Calculated properties

When orthorhombic Pmc2₁ MgZnO$_2$ with Sn at 1.3×10²¹ cm⁻³ on 6.25% of Zn sites (ordered alloy, periodically repeated neutral dopants, lattice constants fixed at the undoped r2SCAN values, no SOC) is calculated with HSE06 on r2SCAN geometries (remark: not checked against measurements), the calculated mean height above the valence band edge of the impurity band in the forbidden gap is 2.11 eV, the calculated E$_{min}$ − E$_{VBM}$ for the impurity band in the gap is 1.92 eV, the calculated upper edge of the in-gap impurity band relative to the VBM is 2.16 eV, the occupancy of the in-gap impurity band is 100 %, the Sn contribution to the impurity band in the band gap is 32 % and the contribution of the atoms neighboring Sn to the in-gap impurity band is 50 %. When rearranged bare-surface C54-TiSi$_2$(001) with 0.6 O atoms per nm² adsorbed (periodic surface cell, 1.57 nm² in area) is calculated with RPBE//r2SCAN+rVV10 (remark: a rebuilt layer, which a real surface needn't reach), the surface work function is 4.31 eV and the shift in work function (ΔΦ) caused by the surface modification is 0.01 eV. When Ni(tmeda)Cl2 adsorbed on Al-terminated NiAl(100) (tmeda: tetramethylethylenediamine) is calculated with RPBE//rev-vdW-DF2 (remark: the same calculation in rev-vdW-DF2 missed its lab check; may be bound too weakly, as this method favours another spin; some starts fell apart, so it may be short-lived), the E$_{ads}$ (negative if bound) is -3.30 eV and the E$_{form}$ (ref. Ni(s), CH$_4$(g), NH$_3$(g), HCl(g), H$_2$(g)) is 3.54 eV. When CHC adsorbed on the θ-phase CuAl$_2$ (101) surface, Al/Cu-terminated (slab area 1.41 × 10⁻¹⁴ cm² per cell) is calculated with optB88-vdW//rev-vdW-DF2 (remark: not checked against measurements), the average formation energy per adsorbate with respect to CH$_4$ and H$_2$ gases, 0.7 adsorbates/nm² is 3.37 eV, the average formation energy per adsorbate with respect to CH$_4$ and H$_2$ gases, 2.8 adsorbates/nm² is 3.18 eV and the average formation energy per adsorbate with respect to CH$_4$ and H$_2$ gases, 4.3 adsorbates/nm² is 3.17 eV. We ran rev-vdW-DF2//r2SCAN+rVV10 on the reaction O-Ti(OMe)3* + H2O → O-Ti(OH)(OMe)2* + MeOH (co-reactant's ligand exchange; following O-H* + Ti(OMe)4 → O-Ti(OMe)3* + MeOH; the grafted Ti is bonded to one O and one OH of the surface) on hydroxylated anatase TiO$_2$(001) with 4.7 terminal OH/nm² (slab model with a 1.28 nm² lateral cell) (remark: not checked against measurements) and found that its adsorption energy before reaction (negative if bound) is -0.65 eV, its energy change on going from the separated reactants to the separated products is 0.50 eV, its best-site reaction energy including product desorption, from separated reactants to separated products (best of the sites found) is 0.18 eV, its energy change from separated reactants to products still adsorbed on the surface is 0.05 eV and its desorption energy of the volatile product is 0.45 eV. We ran LDA on a bilayer of GaSe-type GaInSe2 (Se-In-Ga-Se from the bottom) on GaSe-type GaInSe2 (Se-Ga-In-Se from the bottom) in AbbA CbbC stacking (stacking order: bottom → top, anions: uppercase) (remark: not checked against measurements) and found that its E − E(AbbA BaaB) is 2.65 meV per unit cell, its van der Waals gap (distance between facing atomic planes) is 2.928 Å, its interlayer shear mode (SM) frequency for rigid layers is 13.6 cm^-1 and its layer-breathing mode (LBM) frequency for rigid layers is 23.2 cm^-1. We ran RPBE at r2SCAN's lattice on the sulfur–vacancy complex (S$_{O}$–Va$_{Zn}$) in zincite (zinc monoxide) (charge -2, Cs symmetry, local vibrational mode: the highest of 4 found about its light atoms, in a phonon gap) (remark: its lab check passed, but had no case like this) and found that its harmonic vibrational frequency is 350 cm^-1. When the reaction Ru(dmbd)(CO)3* → Ru(CH3C(CH)C(CH2)CH3)(CO)3* + H* on Ru(0001) precovered with 10.1 H per nm² (1.59 nm² cell, dmbd: 2,3-dimethylbutadiene) is calculated with rev-vdW-DF2 (remark: this method missed its lab check on clean surfaces' barriers; a ligand is bound by another atom than usual; the search may have missed a lower arrangement of the layer), the activation energy from the adsorbed reactant is 0.66 eV. When a Ga dangling bond (backed by three N) with Mg in place of the Ga near the interface of Al2SiO5 on GaN(0001) (Ga-face GaN(0001)/Al$_2$SiO$_5$, interface no. 1, 0.8 Å on the GaN side) is calculated with HSE06 (remark: one site in one model; shallow levels aren't counted), the charge state stable throughout the band gap of GaN is 0.00 e. When one HCl molecule in amorphous phase of GeSe$_2$ (lowest-energy site in one cell, centered 3.39 Å from the nearest atom of the pristine glass, shortest contact H–Se 2.34 Å) is calculated with rev-vdW-DF2 on r2SCAN+rVV10 geometries (remark: not checked against measurements; a learned potential made the glass), the insertion energy (from the gas phase, negative when bound) is -0.46 eV. When an N atom (bonded to 1 Ta at 1.90 Å and 2 Hf at 2.19 Å; 0.1 Å from the defect's centre; 1.9 Å into the amorphous HfO2 from the electrode's outer plane) at an O vacancy (2.0 Å into the amorphous HfO2 from the electrode's outer plane) in a stack of amorphous HfO2 between TaN(001) electrodes with 4.8 more O per nm² is calculated with r2SCAN ΔSCF (remark: atoms' shifts narrowly missed their lab check; one small model of the interface; the stack has a lower, rebuilt form; includes a wider rearrangement of the stack; atoms move off their sites), the ΔE$_B$(N 1s) relative to the same atom in the defect-free system is -1.40 eV. When decohesion at a (111) layer of tin atoms substituting for copper in copper (Fm$\bar{3}$m) (Γ_Sn = 6.03 nm⁻² (1 per 3 primitive 2D cells), cell charge q = 0, cleaved between atomic planes spaced by 2.06 Å) is calculated with r²SCAN (remark: not checked against measurements), the change in unrelaxed cleavage energy per Sn atom with respect to the pristine crystal is -1.26 eV, the peak tensile stress in unrelaxed cleavage is 14.1 GPa and the relative change in peak traction with respect to the pure crystal is -36.4 %. We ran HSE06//r2SCAN+rVV10 on the removal of one surface atom as H2O(g) on HF-covered rutile GeO$_2$(110) (3.7 HF/nm², initially bare) (periodic surface cell, 1.07 nm² in area) (remark: not checked against measurements; an upper bound; sensitive to the slab's thickness) and found that its energy required for removal at the least strongly held site found, any ligands being taken from the surface is 2.94 eV. We ran harmonic transition-state theory on r2SCAN+rVV10//rev-vdW-DF2 on the reaction ScCl$_3$(a) + H(a) → ScCl$_2$(a) + HCl(a) on Sc/Si-terminated (010) ScSi (axis setting c < a < b) (remark: the same calculation in rev-vdW-DF2 missed its lab check on barriers; freeing the products takes more than this barrier; the path's real top is probably higher; only an estimate, as no saddle converged; a reactant or product has no intact minimum) and found that its common logarithm of the rate constant of the forward reaction in s⁻¹ per site, at 200 °C and unit coverages is -19.6, its common logarithm of the rate constant of the forward reaction in s⁻¹ per site, at 300 °C and unit coverages is -13.5 and its common logarithm of the rate constant of the forward reaction in s⁻¹ per site, at 400 °C and unit coverages is -9.3. When an ordered monolayer of the phosphonic acid C6H7O3P (R-PO(OH)2 → RPO3H* + ½ H2, R = phenyl) on bare Pt(111) (4.28 molecules per nm², 2 per cell) is calculated with optB88-vdW on rev-vdW-DF2 geometries (remark: not checked against measurements), the monolayer formation energy per molecule from the uncoated substrate and the vapor (negative values favorable) is -1.35 eV. When an O atom (bonded to 2 In and 2 Ga; 3.22 Å from the defect) at an O vacancy (charge +2; the missing O was bonded to 2 In and 2 Ga; nearest metals Ga at 2.2 Å, Ga at 2.3 Å, In at 2.3 Å, In at 2.4 Å and Ga at 3.6 Å) in amorphous In-Ga oxide (In:Ga = 3:1) is calculated with r²SCAN (remark: not checked against measurements; a learned potential made the glass; without the cell's charged background, about 0.2 eV higher per unit of positive charge; with the core hole its sign may differ), the initial-state O 1s core-level binding energy shift relative to the O average in the defect-free film is 0.19 eV and the ΔE$_B$(O 1s, initial state) with respect to the same site in the defect-free cell is 0.18 eV. We ran RPBE//rev-vdW-DF2 on the decomposition of AlH(CH$_3$)$_2$* to AlH(CH$_3$)* + CH$_3$* on Al-terminated Al$_3$Ti(110) with an overlayer of 17.1 Al atoms nm⁻² (slab area 1.4 × 10⁻¹⁴ cm² per cell) (remark: the barrier may be too high, as the path starts above the reactants' lowest state) and found that its activation energy from the adsorbed reactant is 0.45 eV, its reverse E$_a$ relative to isolated adsorbed products is 0.33 eV and its transition-state energy relative to the gas-phase reactant is -0.19 eV. When the reactant complex of the gas-phase protonolysis Cu(acac)2 + HN(CH$_3$)$_2$ → Cu(N(CH$_3$)$_2$)(acac) + Hacac (doublet; Hacac: acetylacetone (enol), acac: acetylacetonate) is calculated with PW6B95-D3(BJ)//ωB97X-D3(BJ) (remark: not checked against measurements), the relative enthalpy at 298 K (vs. separated reactants) is -48.1 kJ/mol. We ran r²SCAN on an O atom (neighbours Zn at 1.85 Å (which has 3 O), Zn at 1.92 Å (4 O), In at 2.09 Å (5 O); 2.56 Å from the defect) at an O vacancy with one H 3.0 Å away (charge 0; as H on metal; the missing O was bonded to 2 In and 2 Zn; the metals nearest to the vacant site are In at 1.8 Å, Zn at 2.1 Å, Zn at 2.1 Å, Zn at 2.5 Å and Zn at 3.4 Å) in amorphous In-Ga-Zn-O (In:Ga:Zn = 2:1:3) (remark: not checked against measurements; a learned potential made the glass; the structure isn't a minimum in HSE06; this form is never the stable one in HSE06) and found that its A$_{iso}$(¹⁷O) is -45.1 MHz, its oxygen-17 principal hyperfine parameter A of smallest magnitude is -37.0 MHz, its intermediate-magnitude principal value of the ¹⁷O hyperfine tensor is -37.3 MHz and its largest-magnitude principal component of the oxygen-17 hyperfine interaction is -60.9 MHz. We ran HSE06 on the calcium–oxygen complex (Ca$_{Al}$–O$_{N}$) in 2H-aluminium nitride (energetically preferred configuration in each charge state) (remark: not checked against measurements) and found that its P$_{min}$ (q = +1, E$_F$ at VBM), lowest principal value of the elastic dipole tensor P$_{ij}$ (P > 0 for expansion) is 10.4 eV, its intermediate principal value of the elastic dipole tensor (positive = expansive) for charge state +1, Fermi level at the VBM is 13.7 eV and its elastic dipole tensor, max. principal value (q = +1, E$_F$ at VBM, > 0 for expansion) is 16.8 eV. When trisilylamine adsorbed on GaN(0001), with NH2 on three in four of the top Ga atoms and NH3 on the rest (molecular adsorption, coverage 0.95 nm⁻²) is calculated with r2SCAN+rVV10 (remark: the slab has an unscreened polarization field), the shortest adsorbate-surface H···H contact (non-bonded) is 2.29 Å. We ran r²SCAN on V migration by the interstitial mechanism in TaN (P-6m2) (remark: not checked against measurements) and found that its migration barrier within the (001) plane is 2.92 eV, its barrier to long-range 3D migration is 3.20 eV and its highest saddle-point energy along the V diffusion path relative to bulk V is 12.54 eV. We ran PBE0-D3(BJ)//ωB97X-D3(BJ) on an intermediate of the gas-phase oxidative addition Ru(dmbd)(CO)2 + PH3 → RuH(dmbd)(PH2)(CO)2 (singlet, with both the old and the new bonds; dmbd: 2,3-dimethylbutadiene) (remark: not checked against measurements) and found that its relative enthalpy at 298 K (vs. separated reactants) is -78.4 kJ/mol. We ran r2SCAN + T-matrix and Boltzmann transport on interstitial magnesium (Mg$_{i}$) in alpha-gallium sesquioxide (defect charge +2, conc. 1E20 cm-3, w/o free-carrier scattering, directional avg.) (remark: this method missed its lab check on dopants that give free carriers; the defect's scattering is probably a little low) and found that its phonon thermal conductivity at 200 K is 20.8 W/m·K, its phonon thermal conductivity at 400 K is 10.2 W/m·K and its phonon thermal conductivity at 600 K is 6.90 W/m·K.